β-Si3N4(0001) with 6.0 OH and 6.0 NH per nm², etch step (*N)2(*NH)Si(OH) + HF(g) → (*N)2(*NH)SiF + H2O(g) (HF replacing OH), 1.50 nm² cell / r2SCAN+rVV10 (remark: one edge is a state of the slab's back; the surface is metastable, as it has a lower form) / calculated E_gap (thin slab, incl. surface states, before reaction) 4.63 eV / calculated post-step slab gap (thin slab, incl. surface states, free of gaseous products) 4.62 eV
α-cristobalite SiO2(101) with 4.9 single silanols per nm², reaction In-O-H* + SiMe3(NMe2) → In-O-SiMe3* + HNMe2 (next cycle's ligand exchange; following O-H* + InMe3 → O-InMe2* + CH4 and then O-InMe2* + H2O → O-InMe(OH)* + CH4 and then O-InMe(OH)* + H2O → O-In(OH)2* + CH4; the grafted In is bonded to one O and one OH of the surface), 1.63 nm² cell / r2SCAN+rVV10 (remark: the saddle covers only a later part of the step; the starting surface has a lower form) / calculated E_LUMO − E_HOMO of the thin slab in the TS configuration (surface states counted) 3.82 eV
iodine-passivated Si(100)-2×1 surface with one iodine atom on each dimer atom, etch step (*Si)2(*SiI)SiI + Cl2(g) → (*Si)2SiICl + *SiICl (Cl2 breaking the Si-Si dimer bond), 1.18 nm² cell / r2SCAN+rVV10 (remark: includes the strain of a crowded layer; its k-points omit Γ, so the gap may be too wide) / calculated E_gap (thin slab, incl. surface states, before reaction) 1.40 eV / calculated Eg of the thin slab with adsorbed products, surface states included 1.33 eV
Si0.5Ge0.5(100)-(2×1), with one H on each dimer atom, etch step (*GeH)(*Si)2Si(OH) + H2O(g) + H2O(g) → (*GeH)(*Si)Si(OH)2 + *SiH + H2O(g) (H2O breaking the Si-Si back bond, with a second H2O as the proton's relay), at the Si that starts bonded to O at 1.66, Si at 2.35, Si at 2.36 and Ge at 2.47 Å, whose 2.36 Å bond breaks, 1.22 nm² cell / HSE06-D3(BJ)//r2SCAN+rVV10 (remark: its k-points omit Γ, so the gap may be too wide; one random arrangement of the alloy) / calculated E_gap (thin slab, incl. surface states, before reaction) 2.01 eV / position of the slab's highest filled level prior to reaction, with the vacuum level set to zero -5.20 eV / position of the slab's lowest empty level prior to reaction, with the vacuum level set to zero -3.19 eV / calculated thin-slab energy gap at the reaction saddle point, taking surface states into account 1.88 eV / calculated post-step slab gap (thin slab, incl. surface states, free of gaseous products) 2.14 eV / vacuum-referenced energy of the slab's highest occupied state after reaction and desorption of any volatile product -5.20 eV